* Ge solute at the (11-21)[1-100] symmetrical tilt grain boundary in hcp Ru, Γ = 1/0.84 atoms/nm²: RPBE (remark: the same calculation in r2SCAN missed its lab check) segregation energy from a substitutional site in bulk Ru (negative if bound) (most stable site) -0.67 eV